First-principles data

a-HfO2/a-InGaZnO4 stack, O atom (bonded to 1 H at 0.99 Å and 3 Hf at 2.13 to 2.67 Å; bonded to the added H; 2.6 Å into the amorphous HfO2 from the interface) at interstitial H (charge +1; 1.7 Å into the amorphous HfO2 from the interface) in a stack | r2SCAN ΔSCF on HSE06 geometries (remark: atoms' shifts narrowly missed their lab check; one small model of the interface) | core-level shift (CLS) of O 1s from its mean binding energy inside the pristine (defect-free) amorphous HfO2 1.68 eV
non-crystalline In–Ga–Zn oxide with [In]:[Ga]:[Zn] = 10:1:1, O atom (neighbours Ga at 1.98 Å (which has 4 O), In at 2.10 Å (5 O), Zn at 2.11 Å (4 O); 2.47 Å from the defect) at an O vacancy holding one H (charge +1; as H on metal; the missing O was bonded to 1 In, 1 Ga and 1 Zn; nearest metals Ga at 1.8 Å, Zn at 2.0 Å, In at 2.2 Å, In at 3.3 Å and In at 3.7 Å) | r2SCAN ΔSCF (remark: not checked against measurements; a learned potential made the glass; the structure isn't a minimum in HSE06; without the cell's charged background, about 0.2 eV higher per unit of positive charge) | core-electron binding energy shift ΔCEBE of O 1s from the O mean in the defect-free film -0.01 eV
Si4O5N2 on Si(001), O atom (bonded to 2 Si at 1.62 to 1.64 Å with an angle of 136°; 2.7 Å from the defect's centre; 0.1 Å into the Si from the interface) at interstitial O (charge 0; 0.5 Å into the Si from the interface) in a stack | r2SCAN ΔSCF on HSE06 geometries (remark: atoms' shifts narrowly missed their lab check; one small model of the interface) | O 1s chemical shift relative to the same atom in the absence of the defect 0.26 eV
In-Ga-O in the amorphous phase (In:Ga at. ratio 1:5), O atom (neighbours Ga at 1.85 Å (which has 4 O), Ga at 1.89 Å (4 O), Ga at 1.89 Å (4 O)), defect-free, quenched sample 4 | r2SCAN ΔSCF (remark: not checked against measurements; a learned potential made the glass) | core-electron binding energy shift ΔCEBE of O 1s from the O mean in the defect-free film 0.38 eV
Mo(110)/a-Al2O3/Mo(110) (+6.2 O/nm²), O atom (bonded to 3 Al at 1.76 to 1.94 Å; 2.7 Å from the defect's centre; 3.6 Å into the amorphous Al2O3 from the electrode's outer plane) at interstitial Cl (2.2 Å into the amorphous Al2O3 from the electrode's outer plane) in a stack | LAK ΔSCF on r2SCAN geometries (remark: atoms' shifts narrowly missed their lab check; one small model of the interface; the stack has a lower, rebuilt form; includes a wider rearrangement of the stack) | O 1s chemical shift relative to the same atom in the absence of the defect -0.89 eV
monoclinic HfO2 [P2_1/c], Zr-N pair (Zr_{Hf}–N_{i}), charge +3, atom: O with 1 N at 1.44 Å and 3 Hf at 2.24 to 2.60 Å, 1.4 Å from the defect | PBEsol ΔSCF on r2SCAN geometries (remark: such values missed their lab check) | oxygen 1s core-electron binding energy minus its value at the same site in the defect-free lattice 2.34 eV | O 1s core-level shift with respect to the site-averaged pristine bulk value 2.58 eV
non-crystalline In–Ga–Zn oxide with [In]:[Ga]:[Zn] = 2:3:1, O atom (neighbours Ga at 1.84 Å (which has 4 O), In at 2.17 Å (5 O), In at 2.44 Å (6 O), In at 2.49 Å (5 O); 2.49 Å from the defect) at an O vacancy with one H 2.1 Å away (charge -1; as H on metal; the missing O was bonded to 1 In and 2 Ga; the metals nearest to the vacant site are Ga at 1.6 Å, Ga at 1.6 Å, In at 2.3 Å, Ga at 3.5 Å and Ga at 3.8 Å) | LAK ΔSCF on r2SCAN geometries (remark: not checked against measurements; a learned potential made the glass; metals trap two of the electrons, and in HSE06 such forms are almost never as stable as charge +1; without the cell's charged background, about 0.2 eV higher per unit of positive charge) | core-electron binding energy shift ΔCEBE of O 1s from the O mean in the defect-free film -0.34 eV
a-HfO2/a-InGaZn4O7 stack, O atom (bonded to 1 H at 0.98 Å, 1 Ga at 1.87 Å, 1 Zn at 2.22 Å and 1 In at 2.30 Å; bonded to the added H; 2.3 Å into the amorphous InGaZn4O7 from the interface) at a Zn vacancy with added H (charge +2; spin moment 1 μB; 2.5 Å into the amorphous InGaZn4O7 from the interface) in a stack | PBEsol ΔSCF on HSE06 geometries (remark: atoms' shifts narrowly missed their lab check; one small model of the interface; the mean of any spin-split line; includes a wider rearrangement of the stack; atoms move off their sites; the passivant doesn't stay bonded at the defect) | core-level shift (CLS) of O 1s from its mean binding energy inside the pristine (defect-free) amorphous InGaZn4O7 1.20 eV
a-HfO2/a-In2O3 stack, O atom (bonded to 1 Al at 1.82 Å and 2 In at 2.09 to 2.28 Å; bonded to the added Al; 3.2 Å into the amorphous In2O3 from the interface) at Al on In's site with added H (charge +3; 4.1 Å into the amorphous In2O3 from the interface) in a stack | HSE06 ΔSCF (remark: atoms' shifts narrowly missed their lab check; one small model of the interface; includes a wider rearrangement of the stack) | O 1s chemical shift relative to the same atom in the absence of the defect 1.01 eV
In-Ga-O in the amorphous phase (In:Ga at. ratio 2:1), O atom (of those within 4 Å) whose 1s level changes most at an O vacancy (charge +2) | r2SCAN ΔSCF (remark: not checked against measurements; a learned potential made the glass; without the cell's charged background, about 0.2 eV higher per unit of positive charge; some sites aren't minima in HSE06; some sites include a lasting rearrangement of the glass) | O 1s BE shift vs. the defect-free film's O mean (average of 35 sites) 0.28 eV | lowest O 1s core-level shift among 35 sites, relative to the mean O 1s binding energy of the defect-free film -0.99 eV | XPS binding-energy shift of O 1s from the oxygen average in the defect-free film (highest value among 35 sites) 1.27 eV | O 1s XPS binding energy shift from the oxygen average of the defect-free film, mean of the 11 sites coordinated to 2 In and 1 Ga 0.16 eV | O 1s XPS binding energy shift from the oxygen average of the defect-free film, mean of the 7 sites coordinated to 2 In and 2 Ga 0.49 eV | O 1s ⟨ΔEb⟩ over the 5 sites with bonds to 3 In (zero at the mean O binding energy of the film without defects) 0.24 eV
fluorinated bixbyite In2O3(111) surface (3.4 bridging F/nm²), O atom (in C5H7O2; bonded to C, and to In of the surface; one of 2 alike) of reacted acetylacetone (enol) (split into C5H7O2 (on In) and H (on O)), coverage 0.56 per nm² | r2SCAN ΔSCF on r2SCAN+rVV10 geometries (remark: not checked against measurements; other products may be lower) | O 1s binding energy shift relative to O bonded to C in gas-phase acetylacetone -0.35 eV | initial-state part of the O 1s shift (relative to O bonded to C in gaseous Hacac) 1.14 eV | final-state shift ΔEf of the O 1s level relative to O bonded to C in gaseous 2,4-pentanedione -1.49 eV
beta-Ga2O3, Be-Ge pair (BeGa–GeGa), charge 0, on the Ga site with 4 O at 1.84 to 1.87 Å, atom: O with 1 Be at 1.73 Å, 1 Ge at 1.76 Å and 1 Ga at 2.00 Å, 1.7 Å from the defect | r2SCAN ΔSCF (remark: such values missed their lab check) | oxygen 1s core-electron binding energy minus its value at the same site in the defect-free lattice 0.26 eV | O 1s core-level shift with respect to the site-averaged pristine bulk value 0.38 eV | initial-state contribution to the O 1s core-level shift relative to the same site in the perfect crystal 0.20 eV | final-state term of the O 1s CLS (referenced to the equivalent site in the defect-free bulk) 0.06 eV
Ga-Zn-O in the amorphous phase (Ga:Zn at. ratio 1:2), O atom (neighbours Ga at 1.87 Å (which has 4 O), Ga at 1.95 Å (4 O), Zn at 2.07 Å (4 O), Zn at 2.16 Å (4 O); 2.89 Å from the defect) at an O vacancy (charge +2; the missing O was bonded to 3 Zn; nearest metals Zn at 2.1 Å, Zn at 2.7 Å, Zn at 2.7 Å, Ga at 3.2 Å and Zn at 3.3 Å) | HSE06 ΔSCF on r2SCAN geometries (remark: not checked against measurements; a learned potential made the glass; includes a lasting rearrangement of the glass; without the cell's charged background, about 0.2 eV higher per unit of positive charge) | core-electron binding energy shift ΔCEBE of O 1s from the O mean in the defect-free film 0.72 eV
non-crystalline In–Ga–Zn oxide with [In]:[Ga]:[Zn] = 3:1:2, O atom (neighbours Ga at 1.86 Å (which has 4 O), In at 2.08 Å (6 O), In at 2.20 Å (6 O); 2.85 Å from the defect) at an O vacancy holding one H (charge -1; as H on metal; the missing O was bonded to 1 In, 1 Ga and 2 Zn; nearest metals Ga at 2.0 Å, Zn at 2.1 Å, Zn at 2.1 Å, In at 2.5 Å and Ga at 3.3 Å) | LAK ΔSCF on r2SCAN geometries (remark: not checked against measurements; a learned potential made the glass; it may ionize in a larger cell; metals trap two of the electrons, and in HSE06 such forms are almost never as stable as charge +1; without the cell's charged background, about 0.2 eV higher per unit of positive charge) | core-electron binding energy shift ΔCEBE of O 1s from the O mean in the defect-free film -0.25 eV
orthorhombic Hf0.5Zr0.5O2 between W(001) electrodes with 6.0 more O per nm², O atom (bonded to 2 W at 1.99 to 2.11 Å and 1 Hf at 2.04 Å; 2.9 Å from the defect's centre; 1.3 Å outside the electrode's outer plane that the polarization points away from) at N on O's site (1.3 Å outside the electrode's outer plane that the polarization points away from) in a stack | PBEsol ΔSCF on r2SCAN geometries (remark: atoms' shifts narrowly missed their lab check; one small model of the interface; the stack has a lower, rebuilt form) | O 1s chemical shift relative to the same atom in the absence of the defect -0.12 eV | O 1s chemical shift due to initial-state effects, relative to the same atom in the defect-free system -0.14 eV | O 1s chemical shift due to final-state effects, relative to the same atom in the defect-free system 0.02 eV
amorphous In-Zn oxide (In:Zn = 1:2), O atom (neighbours Zn at 1.89 Å (which has 3 O), Zn at 2.07 Å (4 O), In at 2.29 Å (6 O), In at 2.32 Å (5 O); 2.3 Å from the defect) at an O vacancy (charge 0; the missing O was bonded to 5 Zn; nearest metals Zn at 1.7 Å, Zn at 1.8 Å, Zn at 2.0 Å, Zn at 2.1 Å and Zn at 2.5 Å) | HSE06 ΔSCF on r2SCAN geometries (remark: not checked against measurements; a learned potential made the glass; it may ionize in a larger cell) | core-electron binding energy shift ΔCEBE of O 1s from the O mean in the defect-free film 0.01 eV